At the GAM level, KAg3HfSe4 in P-43m (remark: without LO-TO splitting) shows an ω_max(Γ) of 222 cm^-1.
According to DFT (PBEsol), trigonal LiTlO2 in P3m1, #156 has a B0 of 89 GPa.
At the PBEsol+D3(BJ) level, rhombohedral KLaSSe in R3m, #160 shows a calculated band gap of 2.1 eV.
According to DFT (PBEsol), BaS3 in Aea2 (+2.4% uniaxial strain along [010], other dimensions held) has a strain energy Es of 2.567 meV atom⁻¹ and a longitudinal stress in uniaxial tension (+) or compression (−) of 1.240 GPa.